| formula | space group | system | theory | remark | result |
|---|---|---|---|---|---|
| reaction TiCpCl3* → TiCl3* + (Cp)* on Si-terminated C54-TiSi2(111) precovered with 3.3 (Cp) per nm² | - | surface cell area 1.82 nm² | harmonic transition-state theory on r²SCAN+rVV10//rev-vdW-DF2 | the same calculation in rev-vdW-DF2 missed its lab check on clean surfaces' barriers; only an estimate, as no saddle converged; may be too fast, as any rise to the separated fragments isn't counted | log10 of the forward rate constant in s⁻¹ (200 °C) -14.1; log10 of the forward rate constant in s⁻¹ (300 °C) -9.2; log10 of the forward rate constant in s⁻¹ (400 °C) -5.7; log10 of the reaction probability per collision from the gas (300 °C, if the layer doesn't block it) -21.0 |
| O interstitial (O_i) near the interface, m-HfO<sub>2</sub>(001) on a-SiO<sub>2</sub> | - | 2.3 Å into the monoclinic HfO2 from interface 2, bonded to 3 Hf at charge 0, bonded to 3 Hf at charge -2 | HSE06 | one site in one model; the defect moves or rebonds away from this site; its depth differs with its charge | net spin moment (charge state -2) 0.00 μB; length of the O atom's shortest bond, to Hf (charge state -2) 2.017 Å; intrinsic atomic orbital (IAO) charge of the O atom (charge state -2) -0.75 e |
| bilayer of BiTeI (Te-Bi-I from the bottom) with its upper layer shifted 7/12 of the cell's long diagonal from AbC CbA stacking | - | sites lettered from the bottom, anions in capitals, AbC AcB is at 1/3 | r²SCAN+rVV10 | not checked against measurements | energy relative to AbC AcB stacking 10.30 meV per unit cell; interlayer spacing between the facing atomic planes 3.393 Å; electrostatic potential step (vacuum above minus below) -807.1 mV |
| iridium | Fm-3m | O adatom on the (111) surface, unreconstructed vicinal (332), close-packed B-type steps (triangular microfacet), terrace width 12.5 Å, one O per 8.1 Å of step length, O at a step site bound to 2 step-edge Ir | r²SCAN+rVV10 on rescaled PBEsol geometries | not checked against measurements | energy relative to its best terrace site -0.65 eV |
| ruthenium | Fm-3m | constant hydrostatic P = −2 GPa, tension ∥ [111], other σ<sub>ij</sub> relaxed, σ and ε referenced to the state under P alone | r2SCAN | past the first instability in r2SCAN | distance between the Ru-Ru neighbours that the load stretches most (at 5% tensile strain) 2.765 Å; distance between the Ru-Ru neighbours that the load stretches most (at 7.5% tensile strain) 2.808 Å; distance between the Ru-Ru neighbours that the load stretches most (at 10% tensile strain) 2.852 Å; distance between the Ru-Ru neighbours that the load stretches most (at 12.5% tensile strain) 2.896 Å; distance between the Ru-Ru neighbours that the load stretches most (at 15% tensile strain) 2.940 Å; distance between the Ru-Ru neighbours that the load stretches most (at 17.5% tensile strain) 2.984 Å |
| amorphous In-Ga-Zn-O (In:Ga:Zn = 2:1:2) | - | In atom (neighbours O at 2.09, 2.10, 2.14, 2.16 and 2.18 Å; nearest metal Zn at 2.96 Å; 2.33 Å from the defect) at an O vacancy (charge +2; the missing O was bonded to 3 In; nearest metals In at 2.3 Å, In at 2.4 Å, In at 2.5 Å, Zn at 3.2 Å and In at 3.4 Å) | HSE06 ΔSCF on r²SCAN geometries | not checked against measurements; a learned potential made the glass; includes a lasting rearrangement of the glass; without the cell's charged background, about 0.2 eV higher per unit of positive charge | core-level In 3d binding-energy shift (relative to its element's mean in the defect-free film) 0.34 eV |
| 4H-SiC | P63mc | C on Si's site next to a vacancy of Si, on the hexagonal site of Si and the quasi-cubic site of Si, net spin 2 μB at charge -2 and 1 μB at charge -3 | DD-r²SCAN + one-dimensional multiphonon theory with HSE06 coupling | the spin is unsure; from an extrapolated curve; such values missed their lab check badly, and real capture can be far faster | direct multiphonon capture cross-section at 300 K (electron capture at charge -2) 1.5e-20 cm² |
| Si(100)-(2×1), with one H on each dimer atom | - | one impact of a neutral 25 eV H atom, incident along the normal, on a line that passes 1.92 Å from Si 1.2 Å below the top and 0.14 Å from Si 2.5 Å below the top, slab at 0 K, at the moment of the greatest force on the projectile | r²SCAN+rVV10 on r²SCAN geometries | not checked against measurements; the pseudopotentials make the closest collision's repulsion too low; one trajectory, not a mean | potential energy (relative to the slab at rest and the projectile far away) 22.70 eV |